Simulation summary

Task: estimate the r²SCAN+rVV10 result for Cs2PtCl4 (space group P4/mmm).
Answer: elastic constant C11 21.1 GPa, elastic constant C12 4.5 GPa, elastic constant C13 11.6 GPa, elastic constant C33 25.0 GPa, elastic constant C44 10.4 GPa and elastic constant C66 6.4 GPa

Q: What does DFT-r2SCAN give for IrAsSe (space group Pca21)?
A: The elastic constant C44 is 91.7 GPa, the elastic constant C55 is 91.4 GPa and the elastic constant C66 is 92.1 GPa.